gas-phase reaction CoBr2 + SiH4 → CoHBr + SiH3Br by transition-state theory on PBE0-D3(BJ) (remark: not checked against measurements; the saddle lies below the separated products; oxidative addition wasn't searched) => log10 k_eff (s⁻¹) per molecule at 100 Pa co-reactant pressure and 200 °C -3.5, log10 k_eff (s⁻¹) per molecule at 100 Pa co-reactant pressure and 300 °C -2.2, log10 k_eff (s⁻¹) per molecule at 100 Pa co-reactant pressure and 400 °C -1.3
gas-phase reaction ZrBr4 + NH3 → ZrBr3(NH2) + HBr by transition-state theory on CCSD(T)//PBE0-D3(BJ) (remark: not checked against measurements; the barrier from the reactants' complex may be much higher) => log10 k_eff (s⁻¹) per molecule at 100 Pa co-reactant pressure and 200 °C -5.5, log10 k_eff (s⁻¹) per molecule at 100 Pa co-reactant pressure and 300 °C -3.9, log10 k_eff (s⁻¹) per molecule at 100 Pa co-reactant pressure and 400 °C -2.8
gas-phase reaction POCl3 + H2O → POCl2(OH) + HCl by transition-state theory on CCSD(T)//PBE0-D3(BJ) (remark: not checked against measurements; the barrier from the reactants' complex may be much higher) => log10 k_eff (s⁻¹) per molecule at 100 Pa co-reactant pressure and 200 °C -15.5, log10 k_eff (s⁻¹) per molecule at 100 Pa co-reactant pressure and 300 °C -12.4, log10 k_eff (s⁻¹) per molecule at 100 Pa co-reactant pressure and 400 °C -10.1
gas-phase reaction In(OtBu)3 + NH3 → In(NH2)(OtBu)2 + tBuOH by transition-state theory on PBE0-D3(BJ) (remark: not checked against measurements; the saddle lies below the separated products; the reactants first form a complex; the barrier from the reactants' complex may be much higher; at the collision or kT/h limit) => log10 k_eff (s⁻¹) per molecule at 100 Pa co-reactant pressure and 200 °C 7.0
the gas-phase reaction Mo(NtBu)2(NMe2)2 + NH3 → Mo(NtBu)2(NH2)(NMe2) + HNMe2 by transition-state theory on PBE0-D3(BJ) (remark: not checked against measurements; the barrier from the reactants' complex may be much higher) => log10 k_eff (s⁻¹) per molecule at 100 Pa co-reactant pressure and 200 °C -2.9, log10 k_eff (s⁻¹) per molecule at 100 Pa co-reactant pressure and 300 °C -2.0, log10 k_eff (s⁻¹) per molecule at 100 Pa co-reactant pressure and 400 °C -1.3
gas-phase reaction Ru(thd)2(CO)2 + H2 → RuH(thd)(CO)2 + Hthd, thd: 2,2,6,6-tetramethyl-3,5-heptanedionato by transition-state theory on r2SCAN-D4//PBE0-D3(BJ) (remark: not checked against measurements; oxidative addition wasn't searched) => log10 k_eff (s⁻¹) per molecule at 100 Pa co-reactant pressure and 200 °C -13.0, log10 k_eff (s⁻¹) per molecule at 100 Pa co-reactant pressure and 300 °C -9.9, log10 k_eff (s⁻¹) per molecule at 100 Pa co-reactant pressure and 400 °C -7.7
gas-phase reaction ZrH4 + H2S → ZrH3(SH) + H2 by transition-state theory on r2SCAN-D4//PBE0-D3(BJ) (remark: not checked against measurements; the reactants first form a complex; the barrier from the reactants' complex may be much higher; at the collision or kT/h limit) => log10 k_eff (s⁻¹) per molecule at 100 Pa co-reactant pressure and 200 °C 6.9, log10 k_eff (s⁻¹) per molecule at 100 Pa co-reactant pressure and 300 °C 6.8, log10 k_eff (s⁻¹) per molecule at 100 Pa co-reactant pressure and 400 °C 6.8
gas-phase reaction MoO2Cl2 + H2O → MoO2Cl(OH) + HCl by transition-state theory on r2SCAN-D4//PBE0-D3(BJ) (remark: not checked against measurements; the barrier from the reactants' complex may be much higher) => log10 k_eff (s⁻¹) per molecule at 100 Pa co-reactant pressure and 200 °C -1.7, log10 k_eff (s⁻¹) per molecule at 100 Pa co-reactant pressure and 300 °C -0.9, log10 k_eff (s⁻¹) per molecule at 100 Pa co-reactant pressure and 400 °C -0.3
gas-phase reaction Pd(iPr-amd)2 + H2O → Pd(OH)(iPr-amd) + HiPr-amd, iPr-amd: N,N'-diisopropylacetamidinato by transition-state theory on ωB97M-V//PBE0-D3(BJ) (remark: not checked against measurements; the saddle lies below the separated products; the barrier from the reactants' complex may be much higher) => log10 k_eff (s⁻¹) per molecule at 100 Pa co-reactant pressure and 200 °C -1.5, log10 k_eff (s⁻¹) per molecule at 100 Pa co-reactant pressure and 300 °C -0.6, log10 k_eff (s⁻¹) per molecule at 100 Pa co-reactant pressure and 400 °C -0.1
the gas-phase reaction MoCpH(CO)3 + NH3 → MoCp(NH2)(CO)3 + H2 by transition-state theory on r2SCAN-D4//PBE0-D3(BJ) (remark: not checked against measurements; the barrier from the reactants' complex may be much higher) => log10 k_eff (s⁻¹) per molecule at 100 Pa co-reactant pressure and 200 °C -26.7, log10 k_eff (s⁻¹) per molecule at 100 Pa co-reactant pressure and 300 °C -21.6, log10 k_eff (s⁻¹) per molecule at 100 Pa co-reactant pressure and 400 °C -18.0
the gas-phase reaction SiH3(NSi2H6) + NH3 → SiH2(NH2)(NSi2H6) + H2, NSi2H6: disilylamido by transition-state theory on CCSD(T)//PBE0-D3(BJ) (remark: not checked against measurements; the barrier from the reactants' complex may be much higher) => log10 k_eff (s⁻¹) per molecule at 100 Pa co-reactant pressure and 200 °C -14.7, log10 k_eff (s⁻¹) per molecule at 100 Pa co-reactant pressure and 300 °C -11.7, log10 k_eff (s⁻¹) per molecule at 100 Pa co-reactant pressure and 400 °C -9.6
the gas-phase reaction Ta(NtBu)(NEt2)3 + H2 → Ta(NtBu)H(NEt2)2 + HNEt2 by transition-state theory on ωB97M(2)//PBE0-D3(BJ) (remark: not checked against measurements) => log10 k_eff (s⁻¹) per molecule at 100 Pa co-reactant pressure and 200 °C -8.6, log10 k_eff (s⁻¹) per molecule at 100 Pa co-reactant pressure and 300 °C -6.5, log10 k_eff (s⁻¹) per molecule at 100 Pa co-reactant pressure and 400 °C -5.0
gas-phase reaction ZrCp(NMe2)3 + HF → ZrCpF(NMe2)2 + HNMe2 by transition-state theory on ωB97M(2)//PBE0-D3(BJ) (remark: not checked against measurements; the reactants first form a complex; the barrier from the reactants' complex may be much higher) => log10 k_eff (s⁻¹) per molecule at 100 Pa co-reactant pressure and 300 °C 6.4, log10 k_eff (s⁻¹) per molecule at 100 Pa co-reactant pressure and 400 °C 5.7
gas-phase reaction Ru(tBu-amd)2(CO)2 + H2 → RuH(tBu-amd)(CO)2 + HtBu-amd, tBu-amd: N,N'-di-tert-butylacetamidinato by transition-state theory on ωB97M-V//PBE0-D3(BJ) (remark: not checked against measurements; oxidative addition wasn't searched) => log10 k_eff (s⁻¹) per molecule at 100 Pa co-reactant pressure and 200 °C -12.5, log10 k_eff (s⁻¹) per molecule at 100 Pa co-reactant pressure and 300 °C -9.6, log10 k_eff (s⁻¹) per molecule at 100 Pa co-reactant pressure and 400 °C -7.6
gas-phase reaction SbH3 + HF → SbH2F + H2 by transition-state theory on ωB97M-V//PBE0-D3(BJ) (remark: not checked against measurements; the barrier from the reactants' complex may be much higher) => log10 k_eff (s⁻¹) per molecule at 100 Pa co-reactant pressure and 200 °C -12.0, log10 k_eff (s⁻¹) per molecule at 100 Pa co-reactant pressure and 300 °C -9.2, log10 k_eff (s⁻¹) per molecule at 100 Pa co-reactant pressure and 400 °C -7.2
gas-phase reaction VCp2 + NH3 → VCp(NH2) + CpH by transition-state theory on PBE0-D3(BJ) (remark: not checked against measurements; the saddle lies below the separated products; the barrier from the reactants' complex may be much higher) => log10 k_eff (s⁻¹) per molecule at 100 Pa co-reactant pressure and 200 °C -12.9, log10 k_eff (s⁻¹) per molecule at 100 Pa co-reactant pressure and 300 °C -10.0, log10 k_eff (s⁻¹) per molecule at 100 Pa co-reactant pressure and 400 °C -7.9
the gas-phase reaction Ir(thd)(C2H4)2 + H2 → IrH(C2H4)2 + Hthd, thd: 2,2,6,6-tetramethyl-3,5-heptanedionato by transition-state theory on ωB97M-V//PBE0-D3(BJ) (remark: not checked against measurements; the saddle lies below the separated products; oxidative addition wasn't searched) => log10 k_eff (s⁻¹) per molecule at 100 Pa co-reactant pressure and 200 °C -9.1, log10 k_eff (s⁻¹) per molecule at 100 Pa co-reactant pressure and 300 °C -6.7, log10 k_eff (s⁻¹) per molecule at 100 Pa co-reactant pressure and 400 °C -5.0
gas-phase reaction Ru(EtCp)(dmpd) + H2 → Ru(dmpd)H + EtCpH, dmpd: 2,4-dimethylpentadienyl by transition-state theory on PBE0-D3(BJ) (remark: not checked against measurements; the saddle lies below the separated products; oxidative addition wasn't searched) => log10 k_eff (s⁻¹) per molecule at 100 Pa co-reactant pressure and 200 °C -20.8, log10 k_eff (s⁻¹) per molecule at 100 Pa co-reactant pressure and 300 °C -15.3, log10 k_eff (s⁻¹) per molecule at 100 Pa co-reactant pressure and 400 °C -11.4
the gas-phase reaction Rh(acac)(chd) + H2 → RhH(chd) + Hacac, acac: acetylacetonato, chd: 1,3-cyclohexadiene by transition-state theory on ωB97M(2)//PBE0-D3(BJ) (remark: not checked against measurements; the saddle lies below the separated products; oxidative addition wasn't searched) => log10 k_eff (s⁻¹) per molecule at 100 Pa co-reactant pressure and 200 °C -9.7, log10 k_eff (s⁻¹) per molecule at 100 Pa co-reactant pressure and 300 °C -6.1, log10 k_eff (s⁻¹) per molecule at 100 Pa co-reactant pressure and 400 °C -4.3
gas-phase reaction Ir(allyl)(C2H4)2 + NH3 → Ir(NH2)(C2H4)2 + propene by transition-state theory on r2SCAN-D4//PBE0-D3(BJ) (remark: not checked against measurements; the saddle lies below the separated products; the barrier from the reactants' complex may be much higher) => log10 k_eff (s⁻¹) per molecule at 100 Pa co-reactant pressure and 200 °C -9.9, log10 k_eff (s⁻¹) per molecule at 100 Pa co-reactant pressure and 300 °C -7.9, log10 k_eff (s⁻¹) per molecule at 100 Pa co-reactant pressure and 400 °C -6.5
gas-phase reaction MoOBr3 + H2 → Mo(O)HBr2 + HBr by transition-state theory on PBE0-D3(BJ) (remark: not checked against measurements) => log10 k_eff (s⁻¹) per molecule at 100 Pa co-reactant pressure and 200 °C -6.9, log10 k_eff (s⁻¹) per molecule at 100 Pa co-reactant pressure and 300 °C -5.0, log10 k_eff (s⁻¹) per molecule at 100 Pa co-reactant pressure and 400 °C -3.6
the gas-phase reaction GeI4 + HF → GeFI3 + HI by transition-state theory on PBE0-D3(BJ) (remark: not checked against measurements; the barrier from the reactants' complex may be much higher) => log10 k_eff (s⁻¹) per molecule at 100 Pa co-reactant pressure and 200 °C -9.8, log10 k_eff (s⁻¹) per molecule at 100 Pa co-reactant pressure and 300 °C -7.5, log10 k_eff (s⁻¹) per molecule at 100 Pa co-reactant pressure and 400 °C -5.9
gas-phase reaction SiMe3(NMe2) + NH3 → SiMe3(NH2) + HNMe2 by transition-state theory on PBE0-D3(BJ) (remark: not checked against measurements; the barrier from the reactants' complex may be much higher) => log10 k_eff (s⁻¹) per molecule at 100 Pa co-reactant pressure and 200 °C -12.4, log10 k_eff (s⁻¹) per molecule at 100 Pa co-reactant pressure and 300 °C -10.0, log10 k_eff (s⁻¹) per molecule at 100 Pa co-reactant pressure and 400 °C -8.2
gas-phase reaction Ru(iPr-amd)3 + H2O → Ru(OH)(iPr-amd)2 + HiPr-amd, iPr-amd: N,N'-diisopropylacetamidinato by transition-state theory on ωB97M-V//PBE0-D3(BJ) (remark: not checked against measurements; the saddle lies below the separated products; the barrier from the reactants' complex may be much higher) => log10 k_eff (s⁻¹) per molecule at 100 Pa co-reactant pressure and 200 °C -5.4, log10 k_eff (s⁻¹) per molecule at 100 Pa co-reactant pressure and 300 °C -4.1, log10 k_eff (s⁻¹) per molecule at 100 Pa co-reactant pressure and 400 °C -3.2
gas-phase reaction ZrCp2Cl2 + H2O → ZrCpCl2(OH) + CpH by transition-state theory on CCSD(T)//PBE0-D3(BJ) (remark: not checked against measurements; the barrier from the reactants' complex may be much higher) => log10 k_eff (s⁻¹) per molecule at 100 Pa co-reactant pressure and 200 °C -8.9, log10 k_eff (s⁻¹) per molecule at 100 Pa co-reactant pressure and 300 °C -6.9, log10 k_eff (s⁻¹) per molecule at 100 Pa co-reactant pressure and 400 °C -5.4
gas-phase reaction Ta(NtBu)(NMe2)3 + HF → Ta(NtBu)F(NMe2)2 + HNMe2 by transition-state theory on CCSD(T)//PBE0-D3(BJ) (remark: not checked against measurements; the reactants first form a complex; the barrier from the reactants' complex may be much higher) => log10 k_eff (s⁻¹) per molecule at 100 Pa co-reactant pressure and 200 °C 5.6, log10 k_eff (s⁻¹) per molecule at 100 Pa co-reactant pressure and 300 °C 5.1, log10 k_eff (s⁻¹) per molecule at 100 Pa co-reactant pressure and 400 °C 4.7
gas-phase reaction RuF5 + H2 → RuHF4 + HF by transition-state theory on CCSD(T)//PBE0-D3(BJ) (remark: not checked against measurements; oxidative addition wasn't searched) => log10 k_eff (s⁻¹) per molecule at 100 Pa co-reactant pressure and 200 °C -1.1, log10 k_eff (s⁻¹) per molecule at 100 Pa co-reactant pressure and 300 °C -0.2, log10 k_eff (s⁻¹) per molecule at 100 Pa co-reactant pressure and 400 °C 0.4
gas-phase reaction SiMe3(NHSiMe3) + HF → SiMe2F(NHSiMe3) + CH4 by transition-state theory on ωB97M(2)//PBE0-D3(BJ) (remark: not checked against measurements; the barrier from the reactants' complex may be much higher) => log10 k_eff (s⁻¹) per molecule at 100 Pa co-reactant pressure and 200 °C -12.2, log10 k_eff (s⁻¹) per molecule at 100 Pa co-reactant pressure and 300 °C -9.7, log10 k_eff (s⁻¹) per molecule at 100 Pa co-reactant pressure and 400 °C -8.0
the gas-phase reaction TaF5 + H2 → TaHF4 + HF by transition-state theory on ωB97M(2)//PBE0-D3(BJ) (remark: not checked against measurements; the saddle lies below the separated products) => log10 k_eff (s⁻¹) per molecule at 100 Pa co-reactant pressure and 200 °C -12.2, log10 k_eff (s⁻¹) per molecule at 100 Pa co-reactant pressure and 300 °C -9.4, log10 k_eff (s⁻¹) per molecule at 100 Pa co-reactant pressure and 400 °C -7.3
gas-phase reaction TiBr4 + H2O → TiBr3(OH) + HBr by transition-state theory on CCSD(T)//PBE0-D3(BJ) (remark: not checked against measurements; the barrier from the reactants' complex may be much higher) => log10 k_eff (s⁻¹) per molecule at 100 Pa co-reactant pressure and 200 °C -2.0, log10 k_eff (s⁻¹) per molecule at 100 Pa co-reactant pressure and 300 °C -1.0, log10 k_eff (s⁻¹) per molecule at 100 Pa co-reactant pressure and 400 °C -0.3
the gas-phase reaction TaCl5 + H2 → TaHCl4 + HCl by transition-state theory on r2SCAN-D4//PBE0-D3(BJ) (remark: not checked against measurements; the saddle lies below the separated products) => log10 k_eff (s⁻¹) per molecule at 100 Pa co-reactant pressure and 200 °C -8.0, log10 k_eff (s⁻¹) per molecule at 100 Pa co-reactant pressure and 300 °C -5.9, log10 k_eff (s⁻¹) per molecule at 100 Pa co-reactant pressure and 400 °C -4.4
gas-phase reaction Al(OMe)3 + H2O → Al(OH)(OMe)2 + MeOH by transition-state theory on ωB97M-V//PBE0-D3(BJ) (remark: not checked against measurements; the saddle lies below the separated products; the reactants first form a complex; the barrier from the reactants' complex may be much higher; at the collision or kT/h limit) => log10 k_eff (s⁻¹) per molecule at 100 Pa co-reactant pressure and 400 °C 6.9